formula; symmetry; theory; result
Sc₂Au₄Al₃; Cmce; DFT (r2SCAN); "avg. Bader charge (Sc) 1.65 e; avg. Bader charge (Au) -2.14 e; avg. Bader charge (Al) 1.75 e"
RbTlCuCl₅; C2/c; r2SCAN+U+rVV10; "avg. Bader charge (Rb) 0.88 e; avg. Bader charge (Tl) 1.34 e; avg. Bader charge (Cu) 0.71 e; avg. Bader charge (Cl) -0.58 e"
AcMnAsO₆; P312; r2SCAN+U; "avg. Bader charge (Mn) 2.01 e; avg. Bader charge (Ac) 2.43 e; avg. Bader charge (As) 2.88 e; avg. Bader charge (O) -1.22 e"
YRh₃; P6₃/mmc; DFT (r2SCAN); "avg. Bader charge (Y) 1.74 e; avg. Bader charge (Rh) -0.58 e"
LaRhGa; P4/nmm; DFT (r2SCAN); "avg. Bader charge (La) 1.30 e; avg. Bader charge (Rh) -0.91 e; avg. Bader charge (Ga) -0.39 e"
CaIrAsO₆; P3̄1c; DFT (r2SCAN); "avg. Bader charge (Ca) 1.68 e; avg. Bader charge (Ir) 2.07 e; avg. Bader charge (As) 2.81 e; avg. Bader charge (O) -1.09 e"
PbYbF₆; C2/m; DFT (r2SCAN); "avg. Bader charge (Pb) 2.11 e; avg. Bader charge (Yb) 2.34 e; avg. Bader charge (F) -0.74 e"
GaCrCl₂F; P4/mmm; r2SCAN+U; "avg. Bader charge (Ga) 0.78 e; avg. Bader charge (Cr) 1.52 e; avg. Bader charge (Cl) -0.76 e; avg. Bader charge (F) -0.79 e"
BaCuPuO5; C2/c; r2SCAN+U; "avg. Bader charge (Ba) 1.63 e; avg. Bader charge (Cu) 1.16 e; avg. Bader charge (Pu) 2.67 e; avg. Bader charge (O) -1.09 e"
ordered Cs₀.₅K₀.₅NO₃; C2/c; DFT (r2SCAN); "avg. Bader charge (Cs) 0.92 e; avg. Bader charge (K) 0.91 e; avg. Bader charge (N) 0.88 e; avg. Bader charge (O) -0.60 e"
Mg₇Si₂O₈(OH)₆; P6₃; DFT (r2SCAN); "avg. Bader charge (Mg) 1.76 e; avg. Bader charge (H) 0.58 e; avg. Bader charge (Si) 3.30 e; avg. Bader charge (O) -1.60 e"
NbNiRhIn; F-43m; DFT (r2SCAN); "avg. Bader charge (Nb) 1.22 e; avg. Bader charge (Ni) -0.43 e; avg. Bader charge (Rh) -1.11 e; avg. Bader charge (In) 0.32 e"
K₄NaMg₃F₁₂; Im3̄m; DFT (r2SCAN); "avg. Bader charge (K) 0.90 e; avg. Bader charge (Na) 0.89 e; avg. Bader charge (Mg) 1.79 e; avg. Bader charge (F) -0.82 e"
LaCo3Si7; R-3c; DFT (r2SCAN); "avg. Bader charge (La) 1.41 e; avg. Bader charge (Co) -0.58 e; avg. Bader charge (Si) 0.05 e"
TiTa(PO4)3; R3c; DFT (r2SCAN); "avg. Bader charge (Ti) 2.50 e; avg. Bader charge (Ta) 3.18 e; avg. Bader charge (P) 3.93 e; avg. Bader charge (O) -1.46 e"
Y₄SiAs₂Se; I4̄m2; DFT (r2SCAN); "avg. Bader charge (Y) 1.78 e; avg. Bader charge (Si) -1.96 e; avg. Bader charge (As) -1.84 e; avg. Bader charge (Se) -1.48 e"
Ba₂Cu₄GaGe₃; P4̄m2; DFT (r2SCAN); "avg. Bader charge (Ba) 1.23 e; avg. Bader charge (Cu) -0.24 e; avg. Bader charge (Ga) -0.02 e; avg. Bader charge (Ge) -0.49 e"
calcium metasilicate; Imma; DFT (r2SCAN); "avg. Bader charge (Ca) 1.59 e; avg. Bader charge (Si) 3.35 e; avg. Bader charge (O) -1.65 e"
Ba₂SrBi₂; Ibam; r2SCAN+rVV10; "avg. Bader charge (Ba) 1.29 e; avg. Bader charge (Sr) 1.28 e; avg. Bader charge (Bi) -1.93 e"
ordered Ba₀.₈Sr₀.₂S; Immm; r2SCAN+rVV10; "avg. Bader charge (Ba) 1.46 e; avg. Bader charge (Sr) 1.54 e; avg. Bader charge (S) -1.47 e"
Mn₂Cm₃Sb₃O₁₄; R3̄m; r2SCAN+U; "avg. Bader charge (Mn) 1.56 e; average Bader charge of Cm 2.17 e; avg. Bader charge (Sb) 3.08 e; avg. Bader charge (O) -1.35 e"
Cs₂LiAsO₄; Cmc2₁; DFT (r2SCAN); "avg. Bader charge (Cs) 0.87 e; avg. Bader charge (Li) 0.90 e; avg. Bader charge (As) 2.75 e; avg. Bader charge (O) -1.34 e"
CsRbAgCl4; Cmcm; r2SCAN+rVV10; "avg. Bader charge (Cs) 0.86 e; avg. Bader charge (Rb) 0.88 e; avg. Bader charge (Ag) 0.83 e; avg. Bader charge (Cl) -0.64 e"
sodium selenate; Fddd; DFT (r2SCAN); "avg. Bader charge (Na) 0.90 e; avg. Bader charge (Se) 2.96 e; avg. Bader charge (O) -1.19 e"